DFT results

Calculations on Mo(NH3)(CO)6* dissociation to Mo(NH3)(CO)5* + CO* on β-Mo2N(001) (Mo/N termination) with harmonic transition-state theory on optB88-vdW//rev-vdW-DF2 (remark: the same calculation in rev-vdW-DF2 missed its lab check on barriers; the path may rise further; only an estimate, as no saddle converged) yield a 200 °C forward rate constant, log10(k/s⁻¹) of 12.2, a 300 °C forward rate constant, log10(k/s⁻¹) of 12.2, a 400 °C forward rate constant, log10(k/s⁻¹) of 12.2 and a log10 of the reverse rate constant in s⁻¹ at 300 °C, per site at unit coverages of -11.6.
With harmonic transition-state theory on r2SCAN+rVV10//rev-vdW-DF2, we obtain for the reaction Ru(CH2CHCHCH2)(PhEt)* → Ru(PhEt)* + CH2CHCHCH2* on Ru(10-15) precovered with 11.8 H per nm² (1.69 nm² cell, PhEt: ethylbenzene) (remark: the same calculation in rev-vdW-DF2 missed its lab check on clean surfaces' barriers; an adsorbate's ring lies on the surface, and has nearly left its metal; may be too fast, as any rise to the separated fragments isn't counted) a 200 °C forward rate constant, log10(k/s⁻¹) of 8.3, a 300 °C forward rate constant, log10(k/s⁻¹) of 9.2 and a 400 °C forward rate constant, log10(k/s⁻¹) of 9.8.
With harmonic transition-state theory on rev-vdW-DF2, we obtain for the reaction CH3NC(CH2)N* → CH3NC(CH)N* + H* on Al/Cu-terminated θ-CuAl2(101) (remark: this method missed its lab check on barriers) a 200 °C forward rate constant, log10(k/s⁻¹) of 3.7, a 300 °C forward rate constant, log10(k/s⁻¹) of 5.4, a 400 °C forward rate constant, log10(k/s⁻¹) of 6.6 and a log10 of the reverse rate constant in s⁻¹ at 300 °C, per site at unit coverages of 3.4.
With harmonic transition-state theory on RPBE//rev-vdW-DF2, we obtain for the reaction Ir(MeCp)(chd)* + O* → Ir(MeCp)* + cyclo[CH(O)CHCH2CH2CHCH]* on Ir(111) precovered with 5.0 O per nm² (1.61 nm² cell, chd: 1,3-cyclohexadiene) (remark: the path may rise further; only an estimate, as no saddle converged; may be too fast, as any rise to the separated fragments isn't counted) a log10 of the site-normalized forward rate constant in s⁻¹ at unit coverages, 200 °C of 9.4, a log10 of the site-normalized forward rate constant in s⁻¹ at unit coverages, 300 °C of 10.1 and a log10 of the site-normalized forward rate constant in s⁻¹ at unit coverages, 400 °C of 10.5.
Calculations on the reaction CHOH* → HCO* + H* on Al/Cu-terminated η2-CuAl(001) (axes b < c < a) with harmonic transition-state theory on RPBE//rev-vdW-DF2 yield a 200 °C forward rate constant, log10(k/s⁻¹) of 7.4, a 300 °C forward rate constant, log10(k/s⁻¹) of 8.4, a 400 °C forward rate constant, log10(k/s⁻¹) of 9.1 and a log10 of the reverse rate constant in s⁻¹ at 300 °C, per site at unit coverages of 1.6.
Calculations on the surface reaction H2O2_ads → OOH_ads + H_ads on Rh(111) with 6.0 × 10¹⁴ cm⁻² of preadsorbed Cl (surface cell area 1.01 nm²) with harmonic transition-state theory on RPBE//rev-vdW-DF2 (remark: an adsorbed state may be short-lived) yield a 200 °C forward rate constant, log10(k/s⁻¹) of 5.2, a 300 °C forward rate constant, log10(k/s⁻¹) of 6.5, a 400 °C forward rate constant, log10(k/s⁻¹) of 7.4 and a log10 of the reverse rate constant in s⁻¹ at 300 °C, per site at unit coverages of 10.8.
Calculations on HI* → H* + I* on NiSi(111) (Ni/Si-terminated) with 6.0 I/nm² preadsorbed (surface cell area 1.16 nm²) with harmonic transition-state theory on optB88-vdW//rev-vdW-DF2 (remark: the same calculation in rev-vdW-DF2 missed its lab check on clean surfaces' barriers; an adsorbed state may be short-lived) yield a 200 °C forward rate constant, log10(k/s⁻¹) of 4.1, a 300 °C forward rate constant, log10(k/s⁻¹) of 5.6 and a 400 °C forward rate constant, log10(k/s⁻¹) of 6.6.
With harmonic transition-state theory on RPBE//rev-vdW-DF2, we obtain for the decomposition of CH3OH* to CH3O* + H* on the (321) surface of molybdenum precovered with ethylbenzene at 1.2 molecules per square nanometer (1.67 nm² cell, PhEt: ethylbenzene) a 200 °C forward rate constant, log10(k/s⁻¹) of 11.6, a 300 °C forward rate constant, log10(k/s⁻¹) of 11.9, a 400 °C forward rate constant, log10(k/s⁻¹) of 12.1 and a log10 of the reverse rate constant in s⁻¹ at 300 °C, per site at unit coverages of -4.5.
Calculations on the reaction cyclo[C(CH3)(Si)CHCHCHCH]* → (MeCp)* + Si* on Sc/Si-terminated ScSi(010) (axes c < a < b) with harmonic transition-state theory on r2SCAN+rVV10//rev-vdW-DF2 (remark: the same calculation in rev-vdW-DF2 missed its lab check on barriers) yield a 200 °C forward rate constant, log10(k/s⁻¹) of 10.1, a 300 °C forward rate constant, log10(k/s⁻¹) of 10.5, a 400 °C forward rate constant, log10(k/s⁻¹) of 10.8 and a log10 of the reverse rate constant in s⁻¹ at 300 °C, per site at unit coverages of -4.8.
With harmonic transition-state theory on rev-vdW-DF2, we obtain for breakdown of CCHCHCO already adsorbed on platinum (111) into CHCHC* and CO* (remark: this method missed its lab check on barriers) a 200 °C forward rate constant, log10(k/s⁻¹) of 4.9, a 300 °C forward rate constant, log10(k/s⁻¹) of 6.4, a 400 °C forward rate constant, log10(k/s⁻¹) of 7.4 and a log10 of the reverse rate constant in s⁻¹ at 300 °C, per site at unit coverages of 1.9.
With harmonic transition-state theory on r2SCAN+rVV10//rev-vdW-DF2, we obtain for the reaction Ti(CH3CH(CH2)O)* → Ti* + CH3CH(CH2)O* on Si/Ti-terminated C54-TiSi2(131) (axes a < b < c) (remark: the same calculation in rev-vdW-DF2 missed its lab check on barriers) a 200 °C forward rate constant, log10(k/s⁻¹) of 0.7, a 300 °C forward rate constant, log10(k/s⁻¹) of 2.7, a 400 °C forward rate constant, log10(k/s⁻¹) of 4.1 and a log10 of the reverse rate constant in s⁻¹ at 300 °C, per site at unit coverages of 8.3.
With harmonic transition-state theory on r2SCAN+rVV10//rev-vdW-DF2, we obtain for SiH3CH3* → SiH2CH3* + H* on tetragonal MoSi2(112), Si-terminated, 4.0 N(CH3)2 nm⁻² precoverage (surface cell area 1.24 nm²) (remark: the same calculation in rev-vdW-DF2 missed its lab check on clean surfaces' barriers; the barrier may be too high, as the path starts above the reactants' lowest state; the saddle has no imaginary mode on a rigid slab; the barrier may be too low, as DFT didn't follow the whole path) a 200 °C forward rate constant, log10(k/s⁻¹) of 1.1, a 300 °C forward rate constant, log10(k/s⁻¹) of 2.7, a 400 °C forward rate constant, log10(k/s⁻¹) of 3.9, a log10 of the reverse rate constant in s⁻¹ at 300 °C, per site at unit coverages of 0.8 and a common logarithm of the reaction probability per surface collision from the gas phase at 300 °C, layer blocking not included of -9.9.